Computed values

[r2SCAN+rVV10] amorphous-phase TiSi2O6, one CO molecule, at one cell's bottleneck, in a ring of 2 Ti, 4 Si and 6 O atoms, centred 1.91 Å from the nearest atom of the undisturbed glass, closest contact O to O 2.55 Å (remark: not checked against measurements; a learned potential made the glass; counted from a lower form of the glass): diffusion activation energy ED (maximum along the most favourable pathway through the glass, measured from the most stable site) = 1.25 eV
[LAK on r2SCAN geometries] a-Ga-Zn-O (cation ratio Ga:Zn = 1:1), Ga atom (bonded to 4 O at 1.84 to 1.92 Å), quenched sample no. 3, free of defects (remark: such values missed their lab check; a learned potential made the glass): nuclear quadrupole coupling constant C_Q of ⁷¹Ga = 13.2 MHz
[HSE06 ΔSCF on r2SCAN+rVV10 geometries] clean (010) surface of β-Ga2O3, O atom (in ClMoO2; bonded to Mo) of reacted MoO2Cl2 (split into ClMoO2 (on Ga and O) and Cl (on Ga)), adsorbed at a surface density of 0.73 × 10¹⁴ per cm² (remark: its lab check passed, but had no case like this; the surface is metastable, as it has a lower form; other products may be lower; less sure, as electrons probably drifted into a level that the hole pulls down): BE(O 1s) relative to E_vac of the surface prior to adsorption (single-line experimental calibration) = 537.00 eV, binding energy offset of the oxygen 1s photoemission peak from the substrate's own peak = 0.71 eV
[PBE0-D3(BJ)//ωB97X-D3(BJ)] gas-phase dissociative ionization e⁻ + WO2(NMe2) → WO2 + NMe2⁺ (rearranged) + 2 e⁻ (remark: not checked against measurements): thermodynamic threshold (T = 0 K) = 10.19 eV
[LDA] 6-layer stack of BN in Ab Bc Ca Ab Bc Ab stacking, site order: bottom to top, uppercase = anion (remark: not checked against measurements): calculated bandgap = 3.70 eV
[r2SCAN+rVV10//rev-vdW-DF2] CH3CH(CH3)OH adsorbed on Br-precovered Mo(110) with 5.3 Br atoms per nm², simulation cell of 1.12 nm² in the surface plane (remark: the same calculation in rev-vdW-DF2 missed its lab check on clean surfaces; the layer rearranges into a higher form than its reference, and a lower one may exist): adsorption energy, with more negative values meaning stronger binding = -0.92 eV, ΔE_ads relative to the clean surface (positive = weaker adsorption) = 0.28 eV
[rev-vdW-DF2] the reaction Hf(cyclo[CCHCHCHCH])(NH)* → Hf(NH)* + cyclo[CCHCHCHCH]* on Hf/N-terminated HfN(100) (remark: a much lower path may exist; DFT didn't follow the whole path; the saddle is mainly another motion than the bond's breaking): Hf-C bond length in the transition state (breaking bond) = 2.58 angstrom, abs(ν_imag) at the TS, rigid slab = 79 cm-1, Bader charge on the adsorbate in the transition state (net) = -1.40 e, ΔZPE‡ (forward) = -0.11 eV
[r2SCAN+rVV10] Br adsorbed on clean Pd(111), coverage 11.4 nm⁻², lateral cell area of 0.79 nm² (remark: a rebuilt layer, which a real surface needn't reach; its electronic state is in doubt; r2SCAN+rVV10's magnetism here may be an artefact): mean Bader charge before the modification, lifted surface Pd bonded to 4 Br of the added atoms = -0.04 e, mean q_Bader(Pd) after modification, lifted surface Pd bonded to 4 added Br atoms = 0.47 e, bond length d_avg before modification (unbroken backbonds to Pd neighbors, lifted surface Pd coordinated to 4 added Br) = 2.751 angstrom, ⟨d_Pd–Pd⟩ of intact back bonds on the modified surface (lifted surface Pd bearing 4 added Br) = 3.090 angstrom
[GGA-PBEsol] Zn segregant at the N-terminated Ir(111)/TiN(111) coincidence interface, one solute per 1.02 nm² of interface, lattice-matched at 16:13 surface cells with a 13.9° twist, mismatch strain of 0.8% and 0.8% taken up by TiN (remark: not checked against measurements; an idealized interface, with no sites tried inside the TiN): solute segregation energy to the lowest-energy site from a substitutional site in bulk Ir (negative if bound) = -1.15 eV
[r2SCAN on r2SCAN+rVV10 geometries] free-standing (-111) slab of monoclinic (P21/c) Hf0.5Zr0.5O2 with 6 cation layers, Hf and Zr in alternate planes, 2×1 cell, bare, doped with 1 Si for Hf per 88 Å² cell, dopants in the outermost cation layer (remark: not checked against measurements): Si incorporation energy with uptake of α-cristobalite SiO2 and release of monoclinic HfO2 = 0.979 eV per Si, doping-induced change in the vacuum level difference (dopant-side surface minus opposite surface) = 0.44 eV
[HSE06 (relaxed in HSE06)] Cl-doped amorphous Ga-Zn-O (one Cl_O, Ga:Zn = 2:1), on a threefold-coordinated O site with Ga (1.82, 1.84 Å) and Zn (1.95 Å) neighbors in the pristine host (remark: a learned potential made the glass; not checked against measurements; one site in one model; one of its charges may have a lower form; includes a lasting rearrangement of the glass): (+1/-1) level's depth below the conduction band minimum = -0.52 eV
[r2SCAN+rVV10] α-cristobalite SiO2(101) with a single-silanol density of 4.9 nm⁻², band of the O-H stretch of OH bonded to Si (one mode per cell) at the reacting site before the step O-SiMe3* + BCl3 → O-BCl2* + SiMe3Cl (earlier: SiMe3(NMe2) binds at O-H and loses NMe2 as HNMe2), lateral cell size 1.6 nm² (remark: not checked against measurements): integrated IR absorption intensity per cell, polarised along the surface normal = 29 km/mol
[LDA] monoclinic (P21/c) Hf0.5Zr0.5O2 with La on 9.38% of the cation sites and P on 9.38% of the cation sites, stress-free, one quasi-random Hf13Zr13La3P3O64 cell (remark: not checked against measurements): pseudocubic short-axis length = 5.117 angstrom, pseudocubic lattice parameter bpc, with apc ≤ bpc ≤ cpc = 5.134 angstrom, pseudocubic long-axis length = 5.370 angstrom
[PBEsol (partly with r2SCAN force constants) + T-matrix] sapphire (Al2O3), substitutional chromium impurity at the aluminum site (Cr(Al)), q = -1, 4 unpaired spins (remark: not checked against measurements; the defect's scattering is probably a little low; a charged defect's resonance can depend on the cell's size; leaves out scattering by the defect's spin or reorientation; sensitive to a small gap between the defect's levels): frequency of the lowest phonon-scattering resonance, sharp or broad, determined from scattering phase shifts = 5.1 THz
[transition-state theory on r2SCAN+rVV10 with rev-vdW-DF2's prefactor] adsorbed Na monomer on the clean (001) surface of beta-Mo2N (remark: this method missed its lab check on barriers; the slab's magnetism may be an artefact; only a scale, as the barrier is under 3 kT): adatom hop rate per path along the easy diffusion direction at 400 °C = 1.9e+11 s⁻¹
[HSE] a regular Si-Si bond with added F near the interface of SiO2 on Si0.75Ge0.25(001) strained to Si, 1.6 Å into the Si0.75Ge0.25 from interface 1 (remark: one site in one model; not checked against measurements): passivation energy referenced to molecular F2 (negative = exothermic, EF at mid-gap of Si0.75Ge0.25) = -2.95 eV, reaction energy of passivation by HF with 1/2 H2 released (negative if exothermic), EF at mid-gap of Si0.75Ge0.25 = -0.04 eV
[r²SCAN] AuAl2 (Fm-3m), S at a vacancy trap on the Au sublattice, S adjacent to 8 Al (remark: not checked against measurements; the lowest interstitial has a host atom off its site, which may take a high barrier to reach; in the undisturbed crystal it would dissolve less, bind to vacancies more strongly and perhaps move faster): interstitial S–vacancy binding energy without zero-point correction (positive = attractive) = 3.40 eV, E_bind(S_i–vacancy) incl. ZPE (attraction positive) = 3.42 eV
[PW6B95-D3(BJ)//ωB97X-D3(BJ)] gas-phase oxygen transfer Cu(hfac) + N2O → CuO(hfac) + N2, hfac: hexafluoroacetylacetonate (remark: the same calculation in ωB97M-V missed its lab check on transition metals' reaction enthalpies): ΔrH(298 K) = -22.3 kJ mol⁻¹
[r²SCAN] a-Ga-Zn-O (cation ratio Ga:Zn = 1:2), O atom (bonded to 1 Ga and 3 Zn; 2.95 Å from the defect) at an O vacancy (charge +2; the missing O was bonded to 1 Ga and 2 Zn; nearest metals Zn at 2.4 Å, Ga at 2.4 Å, Zn at 3.0 Å, Zn at 3.2 Å and Zn at 3.5 Å) (remark: not checked against measurements; a learned potential made the glass; without the cell's charged background, about 0.2 eV higher per unit of positive charge; with the core hole its sign may differ): initial-state O 1s core-level binding energy shift relative to the O average in the defect-free film = 0.75 eV, initial-state contribution to the O 1s binding energy shift, referenced to the same atom with no defect present = 0.75 eV
[ωB97M-V/C-PCM//B3LYP-D4] aqueous Si-O bond cleavage of SiF3-OAl(OH)3⁻ (Al silicate cluster model) by OH⁻, 3 extra explicit H2O, [etchant] = 1 M, associative alternative to the lowest pathway found (remark: this method missed its lab check; continuum solvation is poor at so high a charge; the metal has fewer neighbors than in many solids, so may react far more easily than its film; the metal may hold too few waters; forms with a further bridge, which can be much lower, were left out): overall free-energy barrier ΔG‡ (25 °C, largest climb from the reactants or any earlier minimum) = 66.4 kJ mol⁻¹
[rev-vdW-DF2] AlH3(N(CH3)3) adsorbate on the Al,Ir-terminated IrAl(110) slab bearing 2.9 preadsorbed CH2CHCH2 per nm², simulation cell of 1.02 nm² in the surface plane (remark: this method missed its lab check on clean surfaces; a bond is so stretched that an adsorbate may be little more than its pieces; it may split as it lands): ΔE_ads relative to the clean surface (positive = weaker adsorption) = 0.73 eV
[r2SCAN+rVV10//rev-vdW-DF2] surface step Si3H8(ads) → SiH3SiH2(ads) + SiH3(ads) on Ni/Si-terminated NiSi(111) with a preadsorbed Cl coverage of 6.9 nm⁻², simulation cell of 1.16 nm² in the surface plane (remark: not checked against measurements; an adsorbed state may be short-lived): surface reaction energy ΔE, each adsorbate in its own cell = -0.92 eV
[RPBE at r2SCAN's lattice] cubic BAs, complex formed by a substitutional beryllium impurity at the boron site and a hydrogen interstitial defect (Be(B)–H(i)), Cs geometry, charge q = 0: defect bond length d_H-Be from a single-k-point calculation in the 64-site supercell = 1.381 angstrom
[HSE] bixbyite In2O3, substitutional tellurium impurity at the oxygen site (Te(O)), charge +1, spin 1/2, about C1 symmetry, nucleus: In with 6 O at 2.13 to 2.22 Å, 5.51 Å from the atom with the most spin (remark: this charge is never the stable one; the isotropic part lacks core polarization): smallest-magnitude principal value of the ¹¹⁵In hyperfine tensor = 47.0 MHz, A(¹¹⁵In) principal value (second largest in magnitude) = 47.2 MHz, A(¹¹⁵In) principal value (largest in magnitude) = 51.9 MHz